DFT results

[r2SCAN+rVV10] ordered CdSiAs1.5P0.5 (C2): density ρ = 4.85 g cm⁻³, energy relative to competing phases = 3 meV per atom, atomization energy per atom = 3.34 eV atom⁻¹
[r2SCAN+U] La2FeGaO6 (P21/c): density ρ = 6.88 g cm⁻³, energy relative to competing phases = 11 meV per atom
[HSEsol] K7Ca8Bi8ZnCl48 (P1): density ρ = 2.94 g cm⁻³, energy relative to competing phases = 34 meV per atom
[r2SCAN+rVV10] Ti10Ge3As3 (P-62m): density ρ = 6.06 g cm⁻³, energy relative to competing phases = 13 meV per atom, atomization energy per atom = 5.30 eV atom⁻¹, density of states at the Fermi energy = 0.67 per eV per atom
[DFT (r2SCAN)] Hf3HgC (Cmcm): density ρ = 13.85 g cm⁻³, energy relative to competing phases = -19 meV per atom, atomization energy per atom = 6.03 eV atom⁻¹, density of states at the Fermi energy = 0.45 per eV per atom
[DFT (r2SCAN)] CdGaBO4 (I-4): density ρ = 5.20 g cm⁻³, energy relative to competing phases = 9 meV per atom, atomization energy per atom = 5.12 eV atom⁻¹
[DFT (r2SCAN)] TiRe3 (P4/mmm): density ρ = 16.98 g cm⁻³, energy relative to competing phases = 85 meV per atom, atomization energy per atom = 7.08 eV atom⁻¹, density of states at the Fermi energy = 0.53 per eV per atom
[DFT (r2SCAN)] ErPt5 (P6/mmm): density ρ = 17.68 g cm⁻³, energy relative to competing phases = 41 meV per atom, density of states at the Fermi energy = 0.66 per eV per atom